DFT results

Calculations on a neutral oxygen-site vacancy (V_O) (2-fold site) in SnHfGe2O8 in I-4 (pure-element reservoirs, 24-atom supercell) with MACE-MPA-0 (machine-learned potential) yield an E_f of 3.9 eV.